{"formula": "Cu₃VSSe₃", "sg": "R3m", "xc": "HSE06 hybrid DFT", "ΔH_f [eV/atom]": -0.64}
{"formula": "KAcCl₄", "sg": "Fd3̄m", "xc": "PET-MAD-S 1.6 (machine-learned potential)", "ΔH_f [eV/atom]": -2.58}
{"formula": "In₄PAs₃", "sg": "R3̄m", "xc": "DFT-LDA", "remark": "doubtful: it includes the strain energy of another functional's geometry", "ΔH_f [eV/atom]": -0.06}
{"formula": "Y₄InS₃", "sg": "I4/mmm", "xc": "HSE06 hybrid DFT", "ΔH_f [eV/atom]": -1.75}
{"formula": "InGa₂AlN₂P₂", "sg": "Pm", "xc": "PET-OMAD-S (machine-learned potential)", "ΔH_f [eV/atom]": -0.31}
{"formula": "Hf3Zr3GeSi2", "sg": "P-62m", "xc": "PET-MAD-S 1.6 (machine-learned potential)", "ΔH_f [eV/atom]": -0.65}
{"formula": "Co6Si3Ge", "sg": "Cm", "xc": "r2SCAN meta-GGA", "ΔH_f [eV/atom]": -0.21}
{"formula": "cobalt aluminide", "sg": "P3m1", "xc": "GGA-PBEsol", "ΔH_f [eV/atom]": -0.12, "measured": "CoAl (Pm-3m): formation enthalpy -26.4 kcal/mol, or -0.572 eV/atom (298 K)"}
{"formula": "YTaAl", "sg": "P4/nmm", "xc": "OFR2", "remark": "doubtful: it includes the strain energy of another functional's geometry", "ΔH_f [eV/atom]": -0.23}
{"formula": "Zr₂Ti₄CrN₇", "sg": "I4/mmm", "xc": "optB88-vdW", "remark": "not the ground state; doubtful: it includes the strain energy of another functional's geometry", "ΔH_f [eV/atom]": -1.70}
{"formula": "Y₄Ga₂SnGe₃", "sg": "Cm", "xc": "GGA-PBEsol", "ΔH_f [eV/atom]": -0.76}
{"formula": "U₂Ir₂Sn", "sg": "P4/mbm", "xc": "BEEF-vdW", "remark": "doubtful: it includes the strain energy of another functional's geometry", "ΔH_f [eV/atom]": -0.54}
{"formula": "Ti8In2N4SeS", "sg": "Imm2", "xc": "HSE06 hybrid DFT", "remark": "doubtful: it includes the strain energy of another functional's geometry", "ΔH_f [eV/atom]": -1.36}
{"formula": "BaY₂O₂", "sg": "I4/mmm", "xc": "HSE06 hybrid DFT", "remark": "doubtful: it includes the strain energy of another functional's geometry", "ΔH_f [eV/atom]": -2.43}
{"formula": "InTeS₂", "sg": "R3̄m", "xc": "r2SCAN meta-GGA", "ΔH_f [eV/atom]": -0.40}
{"formula": "Zr₄V₈W₄C₅N₃", "sg": "Fmm2", "xc": "r2SCAN meta-GGA", "ΔH_f [eV/atom]": -0.56}
{"formula": "NaAuI₃", "sg": "C2/m", "xc": "PET-MAD-S 1.6+D3(BJ) (machine-learned potential)", "ΔH_f [eV/atom]": -0.82}
{"formula": "Rh₄Pt₅", "sg": "I4/mmm", "xc": "r2SCAN+D3(BJ)-ATM", "ΔH_f [eV/atom]": -0.02}
{"formula": "Nb₅MoN₆", "sg": "P3̄1m", "xc": "HSE06 hybrid DFT", "ΔH_f [eV/atom]": -0.96}
{"formula": "In4AlBP4As2", "sg": "P1", "xc": "PET-OMat-S (machine-learned potential)", "ΔH_f [eV/atom]": -0.18}
{"formula": "HfZrSSe₃", "sg": "Cm", "xc": "DFT-LDA", "remark": "doubtful: it includes the strain energy of another functional's geometry", "ΔH_f [eV/atom]": -1.42}
{"formula": "Mo₂S₃Te", "sg": "C2/m", "case": "two-dimensional structure, 1-layer slab", "xc": "r2SCAN+D3(BJ)", "ΔH_f [eV/atom]": -0.77}
{"formula": "VSCl", "sg": "C2/m", "case": "two-dimensional structure, 1-layer slab", "xc": "r2SCAN meta-GGA", "remark": "doubtful: it includes the strain energy of another functional's geometry", "ΔH_f [eV/atom]": -1.42}
{"formula": "ThCd2", "sg": "P6/mmm", "xc": "BEEF-vdW", "remark": "doubtful: it includes the strain energy of another functional's geometry", "ΔH_f [eV/atom]": -0.15}
{"formula": "C₆NH₆Br₃", "sg": "P2₁/m", "xc": "SevenNet-l3i5+D3(BJ) (machine-learned potential)", "ΔH_f [eV/atom]": -0.20}
{"formula": "Mg₂PdAu₃Zn₁₀", "sg": "Cm", "xc": "GGA-PBEsol", "ΔH_f [eV/atom]": -0.23}
{"formula": "Rb₃NbSe₃Te", "sg": "Cmc2₁", "xc": "DFT-LDA", "remark": "doubtful: it includes the strain energy of another functional's geometry", "ΔH_f [eV/atom]": -1.08}
{"formula": "SmAu₂Si₂", "sg": "I4/mmm", "xc": "r2SCAN meta-GGA", "ΔH_f [eV/atom]": -0.63}
{"formula": "SrYZn₂Ga₂", "sg": "P3̄m1", "xc": "GGA-PBEsol", "ΔH_f [eV/atom]": -0.52}
{"formula": "CsRb3Li4Si2O8", "sg": "P1", "xc": "MS-PBEl", "remark": "doubtful: it includes the strain energy of another functional's geometry", "ΔH_f [eV/atom]": -2.16}
{"formula": "ZnAlSbTe", "sg": "R3m", "xc": "LAK", "remark": "doubtful: it includes the strain energy of another functional's geometry", "ΔH_f [eV/atom]": -0.41}
{"formula": "Au₂CuSn", "sg": "R3m", "xc": "GGA-PBEsol", "ΔH_f [eV/atom]": -0.03}